First-principles data

With DFT (r2SCAN), we obtain for orthorhombic Y₅Si₄ (Pnma, No. 62) a formation enthalpy of -0.83 eV/atom.
Calculations on monoclinic K₂GeTe₃ (C2/m, No. 12) with DFT (r2SCAN) yield a formation enthalpy of -0.74 eV/atom.
With DFT (r2SCAN), we obtain for orthorhombic Ca₂AlCrO₅ (Ima2, No. 46) a volume of 11.7 A^3/atom.
With r2SCAN+D4, we obtain for rhombohedral Sb₈Te₃ (R3̄m, No. 166) a bulk modulus B_0 of 33 GPa.